At the r2SCAN meta-GGA level, Al<sub>2</sub>B<sub>4</sub>N<sub>5</sub>Sb (R3) shows a conduction-band effective mass of 1.22 m₀.
According to GLLB-SC, cubic K<sub>2</sub>GeF<sub>6</sub> has a conduction-band effective mass of 0.93 m₀.